First-principles data

| compound | case | functional | remark | solution energy plus diffusion barrier per atom, from diamond [eV] | diffusion activation energy [eV] |
|---|---|---|---|---|---|
| additional C atom in a-Ta$_{75}$Si$_{25}$ | in one cell, at the highest saddle of the easiest endless path, with nearby atoms Si 2.02, Ta 2.05, Ta 2.06, Ta 2.13, Ta 2.45 Å away, without zero-point energy | RPBE on rescaled r2SCAN geometries | not checked against measurements; for H in metallic glasses such barriers are mostly above the measured ones; a learned potential made the glass | 0.70 | 2.42 |